Simulation summary

Compound  Symmetry  System  Functional  Remark  Result
AcCd2BiO6  R3, #146  -2.4% biaxial strain parallel to (0001)  DFT-HSE06  -  theoretical band gap 2.36 eV
Co4PtPdNi2  Cmmm  at 10 GPa  DFT-r2SCAN  -  density of states within about 0.2 eV of the Fermi level 0.763 states/eV per atom; spin polarisation near the Fermi level -64.65 %; shear modulus (Hill average) 99.86 GPa; Young's modulus (Hill average) 265.2 GPa; largest spin moment on one atom 2.048 μB; Poisson's ratio (Hill average) 0.328
AgZnTe2  Aem2, #39  -  DFT-PBEsol  -  theoretical band gap 0.00 eV
MgLi2SiS2Se2  Pm  Pm order with 58% unlike pairs  DFT-HSE06  doubtful: it includes the strain energy of another functional's geometry  energy relative to the C2 order 3.274 meV/atom
BaMgAsH  P4/nmm  -  SCAN+rVV10  -  volume 22.8 Å³/atom
Hf4MoGe3  I4/mcm, #140  -  DFT-PBEsol  -  volume 17.5 Å³/atom
NbRu3  I4/mmm, #139  -3.6% strain along [001], no Poisson relaxation  DFT-HSE06  -  density of states within about 0.2 eV of the Fermi level 0.681 states/eV per atom; mean Fermi velocity 6.564 10⁵ m/s
In2WO6  I-42m  -  DFT-PBEsol  -  volume 13.0 Å³/atom
Co5Ni3  Cmmm  +2.25% uniaxial strain along [100], other dimensions held  SCAN+rVV10  -  net moment 1.41 μB/atom
Sb2AlP2As  I4/mmm, #139  -  BEEF-vdW  -  bulk modulus 73 GPa
In4C3  R-3m, #166  [11-20] axis strained uniaxially by +1.5%  PET-MAD-S 1.6 (machine-learned potential)  -  volume 17.1 Å³/atom
Ni2PdCuIn8  P422  -  HSE12+SOC  -  theoretical band gap 0.00 eV
Al6NP4As  P3m1, #156  -  DFT-HSE06  -  theoretical smallest direct gap 0.978 eV
YSc2InN4  P2/m  -  MACE-MPA-0 (machine-learned potential)  -  shear modulus (Hill average) 121.4 GPa; Young's modulus (Hill average) 295.4 GPa; Poisson's ratio (Hill average) 0.216; longitudinal speed of sound in a polycrystal 7.638 km/s; transverse speed of sound in a polycrystal 4.594 km/s; elastic Debye temperature 649.8 K
Zr4FeNi  I422, #97  -  PET-OMat-S (machine-learned potential)  -  energy of formation -0.23 eV/atom
NpSbSe  P4/nmm, #129  -  DFT-PBEsol  -  density 10.23 g/cm³; mean distance to the nearest neighbour 2.881 Å; lattice constant a 4.105 Å; lattice constant c 8.439 Å; mean distance from the Se site to its 5 nearest neighbours 2.934 Å
SbAl2B2As5  R3m, #160  -  SCAN  -  density of states within about 0.2 eV of the Fermi level 0.374 states/eV per atom
CoNi3Se4  P-43m, #215  -  DFT-PBEsol  -  energy of formation -0.28 eV/atom
RuNi3Cu4  Cmm2  -  HISS  -  density of states within about 0.2 eV of the Fermi level 0.249 states/eV per atom; spin polarisation near the Fermi level -17.44 %; largest spin moment on one atom 2.034 μB
TaCo7  Fm-3m, #225  -  OFR2  -  volume 11.2 Å³/atom
ZnMn2CrO6  R3, #146  -  DFT-PBEsol  -  volume 9.5 Å³/atom
CrB-type YGe  -  -  optB88-vdW  -  density of states within about 0.2 eV of the Fermi level 0.531 states/eV per atom; mean Fermi velocity 4.434 10⁵ m/s
Ca2ZnNSb  P21/m, #11  +1% biaxial strain parallel to (100)  DFT-PBEsol  -  energy relative to the unstrained cell 1.319 meV/atom; mean in-plane stress, positive in tension 1.041 GPa
germanium (Ge)  P63/mmc, #194  -  SCAN  -  theoretical band gap 0.00 eV